| Crystal | Space group | System | Functional | Remark | Result |
|---|---|---|---|---|---|
| a-Al$_{2}$O$_{3}$-coated a-InGa$_{3}$Zn$_{2}$O$_{8}$ | - | Zn atom (bonded to 3 O at 1.92 to 2.00 Å; 6.2 Å into the amorphous InGa3Zn2O8 from the interface) in a stack | r²SCAN ΔSCF on HSE06 geometries | atoms' shifts narrowly missed their lab check; one small model of the interface | Zn 2p BE shift (reference: mean peak position inside the amorphous InGa$_{3}$Zn$_{2}$O$_{8}$ film) 0.72 eV |
| amorphous InGaZnO_x (In/Ga/Zn molar ratio 1/3/6) | - | Zn atom (bonded to 4 O at 2.01 to 2.05 Å), quenched structure 2, no defects | HSE06 on r²SCAN geometries | such values missed their lab check; a learned potential made the glass; the sign means little, as η is near 1 | ⁶⁷Zn NMR quadrupolar coupling parameter C_Q -15.6 MHz |
| the gas-phase dissociative electron attachment e⁻ + C3F6 → C2F3⁻ + CF3 | - | parent molecule: hexafluoropropene | ωB97M-V//ωB97X-D3(BJ) | not checked against measurements | minimum energy thermochemically required for the reaction at 0 K 2.36 eV |
| the reaction Rh(CH2CHCH2)2* + H* → Rh(CH2CHCH2)* + CH3CHCH2* on Rh(111) | - | - | harmonic transition-state theory on r²SCAN+rVV10//rev-vdW-DF2 | the same calculation in rev-vdW-DF2 missed its lab check on barriers; the saddle is only one stage's, and another may be higher; DFT didn't follow the whole path; the slab's lower magnetic state isn't used | log10(k$_{f}$/s⁻¹) at 200 °C, per site at unit coverages 2.2; log10(k$_{f}$/s⁻¹) at 300 °C, per site at unit coverages 4.1; log10(k$_{f}$/s⁻¹) at 400 °C, per site at unit coverages 5.5; log10(k$_{rev}$/s⁻¹) at 300 °C, per site at unit coverages 6.7 |
| silicon (Si) | - | arsenic–vacancy pair (VSi–AsSi), spin state with total moment 0 μB for defect charge +1 and 1 μB for defect charge 0 | DD-r²SCAN | - | (+/0) level relative to the valence band maximum 0.17 eV; (+/0) level's depth below the conduction band minimum 0.98 eV |
| hydroxylated m-ZrO$_{2}$(-111) at a bridging OH coverage of 4.5 nm⁻² | - | surface Zr atom (bonded to 7 O; 1.6 Å below the adsorbate-free surface's top heavy atom) beside reacted HCOOH (split into CHO2 (on Zr) and H (on O)), coverage = 0.75/nm2 | PBEsol ΔSCF on r²SCAN+rVV10 geometries | its lab check passed, but had no case like this; other products may be lower; less sure for a transition metal in a compound | XPS chemical shift of Zr 3d5/2 from the substrate component -0.20 eV |
| cobalt (Co) | P6$_{3}$/mmc | alternating A- and B-type close-packed steps on the (0001) surface, unreconstructed monatomic steps, vicinal (01-18) surface, terrace width 8.5 Å, averaged over the two alternating steps | PBEsol | the same calculation in r2SCAN+rVV10 missed its lab check | formation energy per step-edge period 473 meV; E$_{step}$ per unit length 192.8 meV/Å |
| clean W(110) | - | reaction RuO4 → RuO3* + O* (dissociative adsorption), slab model with a 1.13 nm² lateral cell | r²SCAN+rVV10 | a structure isn't fully relaxed; other bonds change too; the saddle covers only a later part of the step | net Bader charge of the reacting W atom at the saddle point 0.66 e; net Bader charge of the reacting Ru atom at the saddle point 1.02 e; net Bader charge of the reacting O atom at the saddle point -1.09 e |
| O interstitial in amorphous In-Ga-Zn-O (In:Ga:Zn = 1:3:2) | - | at a site where it rests at charge 0 as a peroxide ion, with O bonded to Zn at 2.06 Å, In at 2.16 Å, Zn at 2.17 Å, and O bonded to Zn at 1.94 Å, Zn at 1.99 Å, Fermi level at the conduction band minimum, against ½O2 | HISS | a learned potential made the glass; not checked against measurements, and a related check on crystals missed; a single hole may be bound too weakly; one site in one model | formation energy in charge state -1 -0.27 eV |
| 4H-silicon carbide | - | oxygen–carbon complex (OC–CSi), 4H polytype, charge +2, on the Si site with 4 C at 1.88 to 1.89 Å and the C site with 4 Si at 1.88 to 1.90 Å, atom: Si with 1 O at 1.84 Å and 3 C at 1.84 to 1.86 Å, 1.8 Å from the defect | r²SCAN ΔSCF | such values missed their lab check; the frozen core may make Si's shifts 10 to 20% too large | ΔE$_{B}$(Si 2p) relative to the same site in the perfect lattice 1.70 eV; Si 2p XPS chemical shift vs. the mean of all silicon sites in the defect-free crystal 1.68 eV; initial-state Si 2p binding-energy shift with respect to the corresponding site in the pristine crystal 1.58 eV; core-hole screening component of the silicon 2p XPS chemical shift vs. the same crystallographic site in the defect-free crystal 0.12 eV |
| non-crystalline In-Zn oxide of metal composition In:Zn = 1:1 | - | In atom (with a share of the trapped electrons; neighbours O at 2.06, 2.15 and 2.17 Å; nearest metal In at 2.78 Å; 2.25 Å from the defect) at interstitial H (charge -1; as a hydroxyl; nearest metals In at 2.3 Å, In at 2.7 Å, Zn at 2.8 Å, In at 2.8 Å and Zn at 3.0 Å) | r²SCAN ΔSCF | not checked against measurements; a learned potential made the glass; it may ionize in a larger cell; metals trap two of the electrons, and in HSE06 such forms are almost never as stable as charge +1; includes a lasting rearrangement of the glass; without the cell's charged background, about 0.2 eV higher per unit of positive charge | In 3d core-level binding energy shift relative to the In average in the defect-free film -0.19 eV |
| Ge substituting for Ga near the a-Al$_{2}$O$_{3}$/a-InGaZnO$_{4}$ interface | - | z = 2.2 Å into amorphous InGaZnO$_{4}$, with z = 0 at interface 1 | TASK | one site in one model; shallow levels aren't counted | lowest-formation-energy charge state across the whole amorphous InGaZnO$_{4}$ band gap 1 e |
| gallium nitride (GaN) | - | interstitial copper atom (Cu$_\text{i}$), BTE-RTA, T = 300 K, q = +1, n$_{def}$ = 1e20 cm⁻³, carrier-phonon scattering not included | HSE06 (partly with r²SCAN force constants) + T-matrix and Boltzmann transport | the same calculation in r2SCAN missed its lab check on dopants that give free carriers; the defect's scattering is probably a little low | phonon frequency f_50 at 50% of the accumulated κ$_{ph}$ 1.9 THz; phonon mean free path Λ corresponding to a normalized cumulative thermal conductivity of 50% 1200 nm |
| amorphous Si$_{3}$N$_{4}$ with 4.3×10¹⁴ cm⁻² NH$_{2}$ and 4.3×10¹⁴ cm⁻² NH | - | reaction Hf(NMe2)4 → HfC8H24N4* (in which the surface's N-Si bond parts; Hf(NMe2)4 = tetrakis(dimethylamido)hafnium), lateral cell area 1.16 nm², under 10 Pa of gas | transition-state theory on HSE06-D3(BJ)//r²SCAN+rVV10 | r2SCAN+rVV10 missed its lab check on sticking probabilities; its edge-sharing tetrahedra may be unusually reactive; one patch of a glass that a learned potential made; the adsorbed molecule has a nearly broken bond; the slab has a lower form; with estimated vibrations | lg(k/s⁻¹) for the reaction starting from the adsorbed state, 250 °C 0.8 |
| the reaction Al(CH3)2* → Al(CH3)* + CH3* on Al-terminated RuAl(100) | - | - | r²SCAN+rVV10//rev-vdW-DF2 | the same calculation in rev-vdW-DF2 missed its lab check | activation energy from the adsorbed reactant 0.93 eV |
| layered hexagonal (held flat) AlN with Sc on 25% of the cation sites | - | clamped to the wurtzite phase's (0001) plane at 0% biaxial strain, one quasi-random Al36Sc12N48 cell | HSE06 on r²SCAN+rVV10 geometries | not checked against measurements | valence-band edge referenced to that of the wurtzite film, with anion-site alignment 1.51 eV; lowest unoccupied level with respect to that of the wurtzite film, using the anions for alignment -0.49 eV |
| bare a-HfO$_{2}$ | - | reaction HfCl4 → HfCl3* + Cl*, lateral cell area 1.19 nm², under 10 Pa of gas | transition-state theory on optB88-vdW//r²SCAN+rVV10 | r2SCAN+rVV10 missed its lab check on sticking probabilities; an unconfirmed saddle; one patch of a glass that a learned potential made; other bonds change too; with estimated vibrations | log10(k$_{rev}$/s⁻¹) at 250 °C 10.1 |
| PdLi | P-6m2 | - | PBEsol + Boltzmann transport | the same calculation in r2SCAN missed its lab check | electron mean free path λ along a at 295 K, from the ρλ product and the phonon-limited resistivity 28.3 nm; electron mean free path λ along c at 295 K, from the ρλ product and the phonon-limited resistivity 33.9 nm; current-weighted average electronic mean free path in the a direction at 295 K 29.7 nm; electron mean free path along [001], weighted by contribution to the current, at 295 K 36.6 nm |
| the aqueous cleavage of the Si-Si bond of Si(SiH3)2(OH)-SiH3 (a cluster model of silicon) by HF | - | 6 further explicit waters, etchant at 1 mol/L, associative path | LC-ωPBE-D3(BJ)/SMD//B3LYP-D4 | this method missed its lab check | ΔG(separated reactants → reactant complex) at 25 °C 23.5 kJ/mol; first transition-state free energy referenced to the reactants at infinite separation (silicon–fluorine bond formation, 25 °C) 65.8 kJ/mol; Gibbs free energy of the first intermediate (adduct) relative to the separated reactants at 25 °C 59.9 kJ/mol; G$_{rel}$ of the second TS (Si–Si bond rupture, 25 °C, zero at the isolated reactants) 114.9 kJ/mol; Gibbs free energy of the second intermediate (bond cleaved, new group on the central atom) relative to the separated reactants at 25 °C 104.7 kJ/mol; G(product complex) − G(separated reactants) at 25 °C -64.1 kJ/mol |
| ZnCl$_{2}$⁻ formation through loss of neutral AsH$_{3}$ in DEA to gaseous ZnCl$_{2}$(AsH$_{3}$) | - | - | CCSD(T)//ωB97X-D3(BJ) | not checked against measurements | minimum energy thermochemically required for the reaction at 0 K -0.74 eV |
| wurtzite-type AlN(0001) capacitor with Co-terminated CoSi$_{2}$(001) electrodes at zero bias | - | t = 8 cation planes, CoSi$_{2}$ (C1, fluorite) strained to film, abrupt, single-domain | r²SCAN+rVV10 | not checked against measurements; an electrode reconstructed | out-of-plane electric field E$_{z}$ inside the film (negative if antiparallel to P) -8.2 MV/cm |
| the gas-phase protolysis RhCl(PF3)2 + HCOOH → Rh(HCOO)(PF3)2 + HCl | - | - | transition-state theory with Eckart tunneling on PW6B95-D3(BJ)//ωB97X-D3(BJ) | the same calculation in ωB97M-V missed its lab check on rates; overstated, as the saddle lies below the reactants | log₁₀ of the second-order rate constant (cm³ molecule⁻¹ s⁻¹) in the infinite-pressure limit at 100 °C -11.9; log₁₀ of the second-order rate constant (cm³ molecule⁻¹ s⁻¹) in the infinite-pressure limit at 200 °C -12.6; log₁₀ of the second-order rate constant (cm³ molecule⁻¹ s⁻¹) in the infinite-pressure limit at 300 °C -13.0; log₁₀ of the second-order rate constant (cm³ molecule⁻¹ s⁻¹) in the infinite-pressure limit at 400 °C -13.3 |
| gaseous Hf(NEtMe)3⁻ | - | singlet, anion of: tris(ethylmethylamido)hafnium | ωB97X-D3(BJ) | more diffuse functions might bind the anion more | ZPVE 8.933 eV |
| lanthanum-doped wurtzite Al$_{0.75}$Sc$_{0.25}$N (16.7% of cation sites) | - | film orientation (0001), -1% biaxial strain, single quasi-random Al$_{28}$Sc$_{12}$La$_{8}$N$_{48}$ supercell, lowest unconstrained path located for switching 48 formula units | HSE06 on r²SCAN+rVV10 geometries | not checked against measurements; the path passes a structure below both polar states; the saddle is unconfirmed | energy barrier for polarization reversal 18.0 meV per formula unit |